Calculated properties

[HSE06 on r2SCAN geometries] glassy InGaZnO4, O atom (bonded to 1 Ga and 2 Zn; 3.77 Å from the defect) at an O vacancy (charge +2; the missing O was bonded to 2 In and 1 Zn; nearest metals In at 1.9 Å, In at 2.3 Å, Zn at 2.4 Å, Ga at 3.4 Å and Ga at 3.5 Å) (remark: such values missed their lab check; a learned potential made the glass; includes a lasting rearrangement of the glass): NQCC C_Q for ¹⁷O = 4.89 MHz